First-principles data

Within scalar-relativistic ωB97M-V, the Mg + K system (two neutral atoms in free space) (lowest electronic state found, head-on collision, vs. center-of-mass energy) (remark: not checked against measurements) is found to have a r_min at 1000 eV of 0.4149 Å and a r_min at 3000 eV of 0.2514 Å.
the Ga + Lu system (two neutral atoms in free space) (lowest electronic state found, head-on collision, vs. center-of-mass energy) was studied in scalar-relativistic PBE0 (remark: not checked against measurements), where its r_min at 1 eV equals 2.064 Å, its r_min at 3 eV equals 1.926 Å, its r_min at 10 eV equals 1.667 Å, its r_min at 30 eV equals 1.394 Å, its r_min at 100 eV equals 1.112 Å and its r_min at 300 eV equals 0.874 Å.
Within scalar-relativistic LDA, the Be + S system (two neutral atoms in free space) (lowest electronic state found, head-on collision, vs. center-of-mass energy) (remark: not checked against measurements) is found to have a r_min at 1000 eV of 0.2565 Å and a r_min at 3000 eV of 0.1373 Å.
the Mn + Te system (two neutral atoms in free space) (lowest electronic state found, head-on collision, vs. center-of-mass energy) was studied in scalar-relativistic PBE0 (remark: not checked against measurements), where its r_min at 1000 eV equals 0.616 Å and its r_min at 3000 eV equals 0.440 Å.